Simulation summary

Formula	Symmetry	Case	Theory	Remark	Result
Sc2RuNi	Fm-3m, #225	-	r²SCAN+SOC	-	DOS within ~0.4 eV of E_F 0.418 states/eV per atom
WMo2AlN4	P3m1, #156	-	DFT-PBEsol	-	DOS within ~0.4 eV of E_F 0.562 states/eV per atom
SrTiN2	-	(100) slab, about 10 Å thick, with Hf for the outermost Ti	HISS+SOC	-	calculated E_g (direct) 2.501 eV
(001)-oriented Mg2IrZn2 surface	C2/c, #15	9.9 Å film	r²SCAN+SOC	-	DOS within ~0.2 eV of E_F 0.311 states/eV per atom
Cd4HgO5	C2/m	(100) surface, 14.4 Å film	hybrid DFT (HSE06)	doubtful: it includes the strain energy of another functional's geometry	specific surface energy 1.35 J m-2
HfNi6Ge6	P6/mmm	-	DFT (r2SCAN)	-	E_form -0.30 eV atom⁻¹
HgSbP	P3m1	(11-20) surface, 7.7 Å film	EV93	-	ionization energy 3.93 eV
USbTe	P4/nmm, #129	point defect Vac_U^0, 24-atom cell	hybrid DFT (HSE06)	-	DOS within ~0.4 eV of E_F 0.371 states/eV per atom; spin polarization ratio near the Fermi energy 40.32 %; maximum atom-resolved spin moment 2.601 Bohr magnetons